Calculated properties

Calculations on a lone Co adatom on the Ni-alloyed Cu(100) surface, with Ni in 25% of top-layer sites with transition-state theory on RPBE with r2SCAN+rVV10's prefactor (remark: not checked against measurements; the added element's arrangement is assumed; the prefactor is assumed, and may be tenfold off) yield a site-exchange rate per path with a top-layer atom, 25 °C of 1.1 s⁻¹, a site-exchange rate per path with a top-layer atom, 100 °C of 360 s⁻¹, a site-exchange rate per path with a top-layer atom, 250 °C of 270000 s⁻¹ and a site-exchange rate per path with a top-layer atom, 400 °C of 1.1e+07 s⁻¹.
With transition-state theory on RPBE with r2SCAN+rVV10's prefactor, we obtain for a single Ru adatom on Mo(110) with Au in a quarter of its top layer (remark: not checked against measurements; the added element's arrangement is assumed; the prefactor is assumed, and may be tenfold off) a site-exchange rate per path with a top-layer atom, 25 °C of 5.0 s⁻¹, a site-exchange rate per path with a top-layer atom, 100 °C of 1100 s⁻¹, a site-exchange rate per path with a top-layer atom, 250 °C of 490000 s⁻¹ and a site-exchange rate per path with a top-layer atom, 400 °C of 1.5e+07 s⁻¹.
Calculations on a lone Al adatom on an Ge-doped Al(111) surface (1/4 of top-layer sites substituted) with transition-state theory on PBEsol with r2SCAN+rVV10's prefactor (remark: not checked against measurements; the added element's arrangement is assumed; the prefactor is assumed, and may be tenfold off) yield a site-exchange rate per path with a top-layer atom, 25 °C of 1.5e+08 s⁻¹, a site-exchange rate per path with a top-layer atom, 100 °C of 1.2e+09 s⁻¹, a site-exchange rate per path with a top-layer atom, 250 °C of 1.2e+10 s⁻¹ and a site-exchange rate per path with a top-layer atom, 400 °C of 4.3e+10 s⁻¹.
With transition-state theory on RPBE with r2SCAN+rVV10's prefactor, we obtain for a single W adatom on one layer of pseudomorphic Pd on Ru(0001) (remark: not checked against measurements; functionals disagree on its spin; the added element's arrangement is assumed; the prefactor is assumed, and may be tenfold off) a site-exchange rate per path with a top-layer atom, 25 °C of 9900 s⁻¹, a site-exchange rate per path with a top-layer atom, 100 °C of 460000 s⁻¹, a site-exchange rate per path with a top-layer atom, 250 °C of 3.6e+07 s⁻¹ and a site-exchange rate per path with a top-layer atom, 400 °C of 4.1e+08 s⁻¹.